Computed values

Au(001)/SrO-terminated SrTiO3(001) was studied in r2SCAN+rVV10, where its interlayer distance at the interface equals 2.61 angstrom.
Within r2SCAN+rVV10, Os(0001) on HfO2(100) (polar orthorhombic hafnia structure) is found to have an interlayer distance at the interface of 1.84 angstrom.
Pd(111)/Ta-terminated tungsten carbide-type TaN(10−11) was studied in r2SCAN+rVV10, where its interlayer distance at the interface equals 2.21 angstrom.
Co(0001) on SiO2(101) (α-cristobalite structure) was studied in r2SCAN+rVV10, where its interlayer distance at the interface equals 2.36 angstrom.
Nb(110) on Mo2C(101) (ζ-Fe2N structure) was studied in r2SCAN+rVV10, where its interlayer distance at the interface equals 1.25 angstrom.
Within r2SCAN+rVV10, Ag(001) on C(111) (diamond structure) is found to have an interlayer distance at the interface of 2.41 angstrom.
Within r2SCAN+rVV10, CuPd(110)/BaO-terminated BaZrO3(001) is found to have an interlayer distance at the interface of 2.42 angstrom.
AgMg(110)/MgO(001) was studied in r2SCAN+rVV10, where its interlayer distance at the interface equals 2.68 angstrom.
Within r2SCAN+rVV10, Au(001)/CaO(110) is found to have an interlayer distance at the interface of 2.31 angstrom.
Nb(110) on Ru-ended RuSi(111) (caesium chloride structure) was studied in r2SCAN+rVV10, where its interlayer distance at the interface equals 1.96 angstrom.
Within r2SCAN+rVV10, Fe(110) on BN(0001) (layered boron nitride structure) is found to have an interlayer distance at the interface of 2.04 angstrom.
Within r2SCAN+rVV10, Ir(001) on HfO2(101) (tetragonal zirconia structure) is found to have an interlayer distance at the interface of 1.38 angstrom.
Pd(111)/LiNbO3(11−20) was studied in r2SCAN+rVV10, where its interlayer distance at the interface equals 1.80 angstrom.
CuZn(110)/SrMoO4(112) was studied in r2SCAN+rVV10, where its interlayer distance at the interface equals 1.61 angstrom.
Ir(111)/MoO3(100) was studied in r2SCAN+rVV10, where its interlayer distance at the interface equals 2.03 angstrom.
Within r2SCAN+rVV10, Cr(110) on HfO2(100) (polar orthorhombic hafnia structure) is found to have an interlayer distance at the interface of 1.54 angstrom.